optB88-vdW//rev-vdW-DF2 predicts that Ta(NH2)Cl4* dissociation to Ta(NH)Cl4* + H* over ε-TaN(10-11) with N termination (remark: the same calculation in rev-vdW-DF2 missed its lab check; a bond is so stretched that an adsorbate may be little more than its pieces; a lower path, on which other bonds change too, may exist; the barrier may be far too high, as the path may not begin at the reactant's lowest pose) has a forward activation barrier from the adsorbed reactant of 1.46 eV.

one-shot HSE06 on r²SCAN+rVV10 orbitals and geometries gives an isolated slab with 8 metal-atom layers built from bulk ferroelectric Pca21 HfO2 in the (011) orientation (ε_biaxial = -1.5%, 1 OH⁻(ads) on P+ and 1 H⁺(ads) on P− per cell of area 36 Å², polar axis ∥ [001]) (remark: not checked against measurements; sensitive to the arrangement of H; the k-mesh can miss a band edge) an electron affinity χ of the positively poled surface, referenced to the bulk conduction band minimum of 1.81 eV and an electron affinity (EA) based on the bulk conduction band edge, on the face with negative polarisation charge of 0.85 eV.

r²SCAN+rVV10 predicts that lone Ta atom on a substrate-free pristine 1H-WSe2 single layer (at the top of the penetration barrier) (remark: the highest hop lies on one face, not in the crossing) has a distance from the sheet's mid-plane of 3.00 Å, an electrons lost by Ta according to Bader charge analysis of 0.87 e, a Hirshfeld magnetic moment of Ta of 2.24 Bohr magnetons, a M_tot of 3 Bohr magnetons, a closest Ta–Se distance of 2.42 Å and a closest Ta–W distance of 3.01 Å.

transition-state theory on rev-vdW-DF2//r²SCAN+rVV10 predicts that the reaction MoOCl4 → MoOCl3* + Cl* on amorphous TiO2 with 4.1 OH per nm² (1.46 nm² cell, gas at 10 Pa) (remark: this method missed its lab check on sticking probabilities; a lower path may exist; one patch of a glass that a learned potential made; the product can fall back, so it assumes a further step that takes 1 s) has a common logarithm of the net per-site reaction rate in s⁻¹ at 150 °C, competition from other reactions ignored of 0.4, a common logarithm of the net per-site reaction rate in s⁻¹ at 250 °C, competition from other reactions ignored of -2.5, a common logarithm of the net per-site reaction rate in s⁻¹ at 350 °C, competition from other reactions ignored of -4.4 and a common logarithm of the net per-site reaction rate in s⁻¹ at 450 °C, competition from other reactions ignored of -5.7.

DD-RSH-CAM predicts that interstitial Cl in wurtzite cadmium(II) selenide (P63mc) has a shortest Cl–Cd separation, defect charge -1 of 2.67 Å.

DFT (r2SCAN) predicts that an O atom (neighbours Zn at 1.93 Å (which has 4 O), Ga at 1.96 Å (6 O), In at 2.16 Å (4 O), Ga at 2.24 Å (5 O); 4.01 Å from the defect) at an O vacancy holding one H (charge 0; as H on metal; the missing O was bonded to 2 In, 1 Ga and 1 Zn; nearest metals Zn at 2.1 Å, In at 2.2 Å, In at 2.2 Å, Ga at 2.2 Å and Zn at 3.4 Å) in amorphous oxide with a metal composition of In:Ga:Zn = 2:1:3 (remark: not checked against measurements; a learned potential made the glass; this form is never the stable one in HSE06) has an isotropic ¹⁷O hyperfine constant a_iso of -26.3 MHz, a ¹⁷O hyperfine coupling A_xx (smallest-magnitude principal value) of -10.1 MHz, a ¹⁷O HFC tensor principal value of intermediate magnitude of -10.2 MHz and an oxygen-17 principal hyperfine parameter A of largest magnitude of -58.5 MHz.

hybrid DFT (HSE06) gives an O vacancy with added 2 H near the interface of amorphous HfO2 on amorphous InGaZn4O7 (1.8 Å into the amorphous InGaZn4O7 from interface 1) (remark: one site in one model; not checked against measurements) a binding energy of 2 H relative to free atoms (positive = bound), in charge state 0 before and after of 4.59 eV.

HISS predicts that Nb replacing Si in β-trisilicon tetranitride (net magnetization 1 μB (q = -2), 0 μB (q = -3)) (remark: one charge is never the lowest (negative U); such values missed their lab check) has a relaxation energy in charge state -2, from the equilibrium geometry of charge state -3 of 2.21 eV and a relaxation energy in charge state -3, from the equilibrium geometry of charge state -2 of 0.96 eV.

transition-state theory with Eckart tunneling on PBE0-D3(BJ)//ωB97X-D3(BJ) predicts that the gas-phase silylation CoCp2 + SiH4 → Co(SiH3)Cp + CpH (remark: not checked against measurements; part of the path wasn't followed, so the barrier may be higher; needs a change of spin, so may be far slower) has a base-10 logarithm of the bimolecular rate constant (cm³ molecule⁻¹ s⁻¹) on the doublet potential energy surface at 100 °C in the high-pressure limit of -28.5, a base-10 logarithm of the bimolecular rate constant (cm³ molecule⁻¹ s⁻¹) on the doublet potential energy surface at 200 °C in the high-pressure limit of -25.2, a base-10 logarithm of the bimolecular rate constant (cm³ molecule⁻¹ s⁻¹) on the doublet potential energy surface at 300 °C in the high-pressure limit of -23.0 and a base-10 logarithm of the bimolecular rate constant (cm³ molecule⁻¹ s⁻¹) on the doublet potential energy surface at 400 °C in the high-pressure limit of -21.4.

harmonic transition-state theory on optB88-vdW//rev-vdW-DF2 gives the loss of one H atom from adsorbed CH3CH2CH2CH2 to the Ir(211) surface, leaving CH3CH2CH2CH* and H* (remark: the same calculation in rev-vdW-DF2 missed its lab check on barriers) a base-10 logarithm of the forward reaction rate constant in s⁻¹ at 200 °C of 13.0, a base-10 logarithm of the forward reaction rate constant in s⁻¹ at 300 °C of 13.1, a base-10 logarithm of the forward reaction rate constant in s⁻¹ at 400 °C of 13.1 and a lg(k_rev/s⁻¹) at 300 °C, site-normalised, unit coverages of 7.5.

ωB97M-V//ωB97X-D3(BJ) predicts that the gas-phase dissociation ZrCl2(OMe)2⁻ → ZrCl(OMe)2⁻ + Cl (remark: not checked against measurements) has an E_diss at 0 K of 5.00 eV.

DFT (r2SCAN) gives an O atom (bonded to 1 In, 1 Ga and 1 Zn; 2.64 Å from the defect) at an O vacancy holding one H (charge +1; as H on metal; the missing O was bonded to 1 In, 2 Ga and 1 Zn; nearest metals Ga at 1.9 Å, Zn at 2.1 Å, In at 2.3 Å, Ga at 2.5 Å and Ga at 2.9 Å) in amorphous InGaZnO4 (remark: such values missed their lab check; a learned potential made the glass) a ¹⁷O quadrupolar coupling constant C_Q of 4.68 MHz and an electric field gradient asymmetry parameter of 0.33.